DFT results

ordered ScGa0.5Al0.5O3 [Cm] (under uniaxial strain of -1.5% in the [100] direction) was studied in PBEsol, where its energy difference ΔE with respect to the unstrained lattice equals 0.851 meV atom⁻¹ and its uniaxial tensile stress (negative in compression) equals -1.240 GPa.

Within SevenNet-l3i5 (machine-learned potential), the Pt-Ag-Cu-Al compound PtAgCuAl [Pmmm] (under uniaxial strain of -1.6% in the [010] direction) is found to have an energy difference ΔE with respect to the unstrained lattice of 0.885 meV atom⁻¹ and a uniaxial tensile stress (negative in compression) of -1.171 GPa.

ordered Hg0.5Zn0.5S [P63mc] (+2.25% strain along [1-100], no Poisson relaxation) was studied in PBE, where its energy difference ΔE with respect to the unstrained lattice equals 2.759 meV atom⁻¹ and its uniaxial tensile stress (negative in compression) equals 1.800 GPa.

titanium indium nitride (Ti2InN) [P63/mmc] (under uniaxial strain of +1.5% in the [0001] direction) was studied in PET-OMAD-S (machine-learned potential), where its energy difference ΔE with respect to the unstrained lattice equals 1.566 meV atom⁻¹ and its uniaxial tensile stress (negative in compression) equals 2.579 GPa.

the La-Pd compound LaPd2 [P6/mmm] (biaxially strained by -1% in the (0001) plane) was studied in PBEsol (remark: doubtful), where its energy difference ΔE with respect to the unstrained lattice equals 2.558 meV atom⁻¹.

Within PBEsol, Y4Ti3SnO14 [R-3m] (+3% shear strain between [1-100] and [11-20]) is found to have an energy difference ΔE with respect to the unstrained lattice of 3.603 meV atom⁻¹ and a σ_shear of 3.239 GPa.

Within SevenNet-l3i5 (machine-learned potential), Ta2NbN3 [P-6] (-1.5% biaxial strain in the (10-10) plane) is found to have an energy difference ΔE with respect to the unstrained lattice of 7.142 meV atom⁻¹ and an average in-plane stress (tensile positive) of -6.478 GPa.

Within GFN1-xTB (tight binding), ordered Ga0.75Al0.25As [R3m] (under uniaxial strain of +4.5% in the [1-100] direction) is found to have an energy difference ΔE with respect to the unstrained lattice of 11.11 meV atom⁻¹ and a uniaxial tensile stress (negative in compression) of 3.380 GPa.

Within LDA, hafnium silicate [I-4m2] (biaxially strained by -1.5% in the (001) plane) is found to have an energy difference ΔE with respect to the unstrained lattice of 5.693 meV atom⁻¹ and an average in-plane stress (tensile positive) of -5.452 GPa.

Within CHGNet 0.3.0 (machine-learned potential), IrCoAl2 [P4/mmm] (+0.8% uniaxial strain along [100]) is found to have an energy difference ΔE with respect to the unstrained lattice of 0.235 meV atom⁻¹ and a uniaxial tensile stress (negative in compression) of 0.838 GPa.

Ge2ZrTiO8 [P2] (+0.75% biaxial strain in the (001) plane) was studied in rigid-ion Morse (force field), where its energy difference ΔE with respect to the unstrained lattice equals 1.388 meV atom⁻¹ and its average in-plane stress (tensile positive) equals 2.559 GPa.

ordered Sn0.25Ge0.75Se [Cm] (shear strain of +2.25% between the [001] and [010] directions) was studied in RPBE, where its energy difference ΔE with respect to the unstrained lattice equals 1.141 meV atom⁻¹ and its σ_shear equals 0.634 GPa.

the Co-Ag-Al compound CoAgAl2 [P4/mmm] (+2% strain along [001], no Poisson relaxation) was studied in MACE-MPA-0 (machine-learned potential), where its energy difference ΔE with respect to the unstrained lattice equals 2.462 meV atom⁻¹ and its uniaxial tensile stress (negative in compression) equals 2.772 GPa.

SiGe [Cm] (-1.6% biaxial strain in the (001) plane) was studied in CHGNet 0.3.0 (machine-learned potential), where its energy difference ΔE with respect to the unstrained lattice equals 2.644 meV atom⁻¹ and its average in-plane stress (tensile positive) equals -1.340 GPa.

Within CHGNet 0.3.0 (machine-learned potential), manganese telluride [Cmcm] (biaxially strained by +4.5% in the (001) plane) (remark: doubtful) is found to have an energy difference ΔE with respect to the unstrained lattice of 24.15 meV atom⁻¹ and an average in-plane stress (tensile positive) of 3.441 GPa.

Within LDA, antifluorite sodium oxide (under uniaxial strain of +1.2% in the [111] direction) is found to have an energy difference ΔE with respect to the unstrained lattice of 0.433 meV atom⁻¹ and a uniaxial tensile stress (negative in compression) of 0.887 GPa.

A freestanding sheet of ordered W0.5Mo0.5Se1.5Te0.5 (uniaxial strain of +0.75% in the sheet plane, transverse to the shortest primitive vector) was studied in Stillinger-Weber (force field), where its energy difference ΔE with respect to the unstrained lattice equals 0.593 meV atom⁻¹ and its uniaxial stress (tension positive) equals 0.775 N/m.

rock-salt SrTe [Fm-3m] (+1% uniaxial strain along [111]) was studied in PBE, where its energy difference ΔE with respect to the unstrained lattice equals 0.430 meV atom⁻¹ and its uniaxial tensile stress (negative in compression) equals 0.389 GPa.

Within PET-OMat-S (machine-learned potential), ordered Hf0.5Ti0.5WO4 [Pm] (under uniaxial strain of -1% in the [010] direction) (remark: doubtful: it relaxed to a cell whose proportions differ from the given one's by over 8%) is found to have an energy difference ΔE with respect to the unstrained lattice of 1.016 meV atom⁻¹ and a uniaxial tensile stress (negative in compression) of -2.690 GPa.

the Ti-Ta-W compound TiTaW6 [Pmmm] (biaxially strained by +1.6% in the (001) plane) was studied in PET-MAD-S 1.6 (machine-learned potential), where its energy difference ΔE with respect to the unstrained lattice equals 8.595 meV atom⁻¹ and its average in-plane stress (tensile positive) equals 5.202 GPa.

Within EAM (force field), Cu3Al [Pmmn] (-0.5% biaxial strain in the (010) plane) is found to have an energy difference ΔE with respect to the unstrained lattice of 0.411 meV atom⁻¹ and an average in-plane stress (tensile positive) of -1.045 GPa.

Within PBE, ordered Cd0.5Zn0.5Se0.5Te0.5 [P3m1] (biaxially strained by +3% in the (10-10) plane) is found to have an energy difference ΔE with respect to the unstrained lattice of 12.06 meV atom⁻¹ and an average in-plane stress (tensile positive) of 2.200 GPa.

Within LDA, lutetium indium tantalum oxide (LuInTa2O8) [P2] (biaxially strained by +1.5% in the (001) plane) is found to have an energy difference ΔE with respect to the unstrained lattice of 4.750 meV atom⁻¹ and an average in-plane stress (tensile positive) of 4.186 GPa.

Within RPBE, rhombohedral barium titanate (biaxially strained by +1.6% in the (10-10) plane) is found to have an energy difference ΔE with respect to the unstrained lattice of 1.253 meV atom⁻¹ and an average in-plane stress (tensile positive) of 1.029 GPa.

KSbO3 [Pnma] (-2.4% biaxial strain in the (100) plane) was studied in PET-OMAD-S (machine-learned potential) (remark: doubtful), where its energy difference ΔE with respect to the unstrained lattice equals 15.70 meV atom⁻¹ and its average in-plane stress (tensile positive) equals -8.680 GPa.

Within MACE-MPA-0 (machine-learned potential), tetragonal rutile tin dioxide (biaxially strained by +2% in the (001) plane) is found to have an energy difference ΔE with respect to the unstrained lattice of 7.899 meV atom⁻¹ and an average in-plane stress (tensile positive) of 4.910 GPa.

Si2CGe [R3m] (+1.5% uniaxial strain along [0001]) was studied in PET-OMat-S (machine-learned potential), where its energy difference ΔE with respect to the unstrained lattice equals 1.739 meV atom⁻¹ and its uniaxial tensile stress (negative in compression) equals 2.417 GPa.

Within PBEsol, Ge3Si [P3m1] (-1.5% uniaxial strain along [0001], other dimensions held) is found to have an energy difference ΔE with respect to the unstrained lattice of 2.942 meV atom⁻¹ and a uniaxial tensile stress (negative in compression) of -2.744 GPa.

Hf3CN2 [P-3m1] (-1% uniaxial strain along [0001]) was studied in PET-OMat-S (machine-learned potential), where its energy difference ΔE with respect to the unstrained lattice equals 1.331 meV atom⁻¹ and its uniaxial tensile stress (negative in compression) equals -3.534 GPa.

ordered CsAuBr2.5Cl0.5 [Fmm2] (+3% biaxial strain in (001), no Poisson relaxation) was studied in PBE, where its energy difference ΔE with respect to the unstrained lattice equals 3.837 meV atom⁻¹ and its average in-plane stress (tensile positive) equals 0.557 GPa.

Within PBEsol+U, Cu2InGaO4 [P-3m1] (+2.4% uniaxial strain along [1-100]) is found to have an energy difference ΔE with respect to the unstrained lattice of 2.868 meV atom⁻¹ and a uniaxial tensile stress (negative in compression) of 3.052 GPa.

the Nb-Mo-Pt-Al compound Nb3Mo3PtAl [R3] (under uniaxial strain of +2% in the [0001] direction) was studied in PET-OMAD-S (machine-learned potential), where its energy difference ΔE with respect to the unstrained lattice equals 3.970 meV atom⁻¹ and its uniaxial tensile stress (negative in compression) equals 4.002 GPa.